DFT results

We ran r2SCAN+rVV10 on an O atom (in a molecule with no bond to the surface; bonded to C and Si; one of 3 alike) of intact adsorbed Si(nPr)(OMe)3 on am-SiO$_{2}$ with a surface concentration of 4.1 Si-CH$_{3}$ moieties per nm² (surface concentration Γ = 0.69 nm⁻²) (remark: one small patch, and a learned potential made the glass) and found that its bond distance R(O–C) is 1.42 angstrom, its bond distance R(O–Si) is 1.63 angstrom and its vertical offset Δz from the highest non-H atom of the pre-adsorption surface is 2.1 angstrom. When an O atom (in CO; bonded to C; accepting an H bond from N) of reacted CO (turned into CH2NO (with NH2 from the slab, on Si)) on Si(100)-(2×1) with every dimer capped by one NH$_{2}$ and one H, the NH$_{2}$ groups aligned on one side of the row (surface concentration Γ = 0.85 nm⁻²) is calculated with r2SCAN+rVV10 (remark: other products may be lower), the bond distance R(O–C) is 1.23 angstrom, the H···acceptor distance of the hydrogen bond accepted from N is 2.02 angstrom and the vertical offset Δz from the highest non-H atom of the pre-adsorption surface is 0.7 angstrom. When an O atom (bonded to C, and to Ru of the surface) of intact adsorbed EtCOOH on Ru(0001)-(2×2) with 0.25 ML of O in hcp sites (surface concentration Γ = 0.99 nm⁻²) is calculated with r2SCAN+rVV10, the bond distance R(O–C) is 1.23 angstrom, the O–Ru bond length to the surface is 2.12 angstrom and the vertical offset Δz from the highest non-H atom of the pre-adsorption surface is 0.9 angstrom. We ran r2SCAN+rVV10 on an O atom (bonded to C, and to Cu of the surface) of intact adsorbed acetone on pristine copper (111) substrate (surface concentration Γ = 1.14 nm⁻²) and found that its bond distance R(O–C) is 1.23 angstrom, its O–Cu bond length to the surface is 2.07 angstrom and its vertical offset Δz from the highest non-H atom of the pre-adsorption surface is 2.1 angstrom. When an O atom (in C6H15O3Si; bonded to C and Si; accepting an H bond from O; one of 3 alike) of the adsorbed product of the step O-H* + Si(OEt)4 → O-Si(OEt)3* + EtOH on (0001)-oriented α-Al$_{2}$O$_{3}$ with its surface hydroxylated to 15.3 bridging OH per nm² (surface concentration Γ = 0.73 nm⁻²) is calculated with r2SCAN+rVV10 (remark: the product may have lower forms), the bond distance R(O–C) is 1.44 angstrom, the bond distance R(O–Si) is 1.65 angstrom, the H···acceptor distance of the hydrogen bond accepted from O is 1.78 angstrom and the vertical offset Δz from the highest non-H atom of the pre-adsorption surface is 2.4 angstrom. We ran r2SCAN+rVV10 on an O atom (bonded to C and Al, and to Hf of the surface) of intact adsorbed AlMe2(OiPr) on non-crystalline HfO$_{2}$ carrying 6.7 OH per nm² of surface (surface concentration Γ = 0.84 nm⁻²) (remark: one small patch, and a learned potential made the glass) and found that its bond distance R(O–C) is 1.43 angstrom, its bond distance R(O–Al) is 1.83 angstrom, its O–Hf bond length to the surface is 2.23 angstrom and its vertical offset Δz from the highest non-H atom of the pre-adsorption surface is -1.4 angstrom. We ran r2SCAN+rVV10 on an O atom (bonded to C and Al, and to Ir of the surface) of intact adsorbed AlMe2(OiPr) on (2×2)-O_fcc/Ir(111) at θ_O = 0.25 (surface concentration Γ = 0.98 nm⁻²) (remark: at best metastable, as a reacted form is lower) and found that its bond distance R(O–C) is 1.47 angstrom, its bond distance R(O–Al) is 1.87 angstrom, its O–Ir bond length to the surface is 2.13 angstrom and its vertical offset Δz from the highest non-H atom of the pre-adsorption surface is 1.0 angstrom. We ran r2SCAN+rVV10 on an O atom (in C4H12HfO4; bonded to C and Hf, and to Si of the surface) of reacted Hf(OMe)4 (inserted into a surface Ge-Si bond) on Si0.5Ge0.5(100)-(2×1), with one H on each dimer atom (coverage 0.82 per nm²) (remark: one random arrangement of the alloy; other products may be lower) and found that its bond distance R(O–C) is 1.46 angstrom, its bond distance R(O–Hf) is 2.29 angstrom, its O–Si bond length to the surface is 1.72 angstrom and its vertical offset Δz from the highest non-H atom of the pre-adsorption surface is 1.6 angstrom. We ran r²SCAN on interstitial oxygen adjacent to chlorine incorporated on the carbon sublattice in 4H-SiC (4H host, C1-symmetric defect of net charge +3) (remark: the structure may be metastable in r2SCAN) and found that its length of the defect's O-C bond is 1.430 angstrom and its net spin magnetic moment is 0 Bohr magnetons. When an O atom (bonded to C and Al, and to Si of the surface) of intact adsorbed AlMe2(OiPr) on bare CoSi2(111), ending in a Si-Co-Si trilayer (coverage 0.91 per nm²) is calculated with r2SCAN+rVV10 (remark: at best metastable, as a reacted form is lower), the bond distance R(O–C) is 1.48 angstrom, the bond distance R(O–Al) is 1.91 angstrom, the O–Si bond length to the surface is 1.73 angstrom and the vertical offset Δz from the highest non-H atom of the pre-adsorption surface is 1.7 angstrom. When an O atom (in C5CrO5; bonded to C, and to Ru of the surface; one of 2 alike) of reacted Cr(CO)6 (split into C5CrO5 (on Al and Ru) and CO (on Al and Ru)) on clean RuAl(110) (surface concentration Γ = 1.00 nm⁻²) is calculated with r2SCAN+rVV10 (remark: other products may be lower), the bond distance R(O–C) is 1.24 angstrom, the O–Ru bond length to the surface is 2.13 angstrom and the vertical offset Δz from the highest non-H atom of the pre-adsorption surface is 2.1 angstrom. We ran r2SCAN+rVV10 on an O atom (bonded to C and Hf, and to Mo of the surface) of intact adsorbed Hf(OMe)4 on half-monolayer (2×1) phase of O in triply coordinated sites on Mo(110) (surface concentration Γ = 0.89 nm⁻²) and found that its bond distance R(O–C) is 1.43 angstrom, its bond distance R(O–Hf) is 2.11 angstrom, its O–Mo bond length to the surface is 2.18 angstrom and its vertical offset Δz from the highest non-H atom of the pre-adsorption surface is 1.1 angstrom. We ran r2SCAN+rVV10 on an O atom (bonded to C, and to 2 W of the surface) of intact adsorbed CO2 on pristine tungsten (110) substrate (surface concentration Γ = 0.88 nm⁻²) (remark: at best metastable, as a reacted form is lower) and found that its bond distance R(O–C) is 1.39 angstrom, its distance from O to the nearest surface W atom is 2.11 angstrom, its longest O–W bond length to the surface is 2.26 angstrom and its vertical offset Δz from the highest non-H atom of the pre-adsorption surface is 1.7 angstrom. We ran r2SCAN+rVV10 on an O atom (bonded to C, and to 2 Co of the surface) of intact adsorbed acetic acid on bare Co(0001) (coverage 1.19 per nm²) and found that its bond distance R(O–C) is 1.25 angstrom, its distance from O to the nearest surface Co atom is 2.06 angstrom, its longest O–Co bond length to the surface is 2.15 angstrom and its vertical offset Δz from the highest non-H atom of the pre-adsorption surface is 1.7 angstrom. We ran r2SCAN+rVV10 on an O atom (bonded to C, and to Al of the surface; one of 2 alike) of intact adsorbed Cr(CO)6 on bare NiAl(110) (coverage 1.08 per nm²) (remark: at best metastable, as a reacted form is lower) and found that its bond distance R(O–C) is 1.24 angstrom, its O–Al bond length to the surface is 1.97 angstrom and its vertical offset Δz from the highest non-H atom of the pre-adsorption surface is 2.0 angstrom. When an O atom (bonded to C; one of 3 alike) of gaseous tricarbonyl(nitrosyl)cobalt (Co(CO)3(NO)) (isolated gas-phase molecule) is calculated with r2SCAN+rVV10, the bond distance R(O–C) is 1.14 angstrom. We ran r2SCAN+rVV10 on an O atom (bonded to C) of intact adsorbed CO on bare Rh(111) (coverage 1.01 per nm²) and found that its bond distance R(O–C) is 1.18 angstrom and its vertical offset Δz from the highest non-H atom of the pre-adsorption surface is 2.6 angstrom.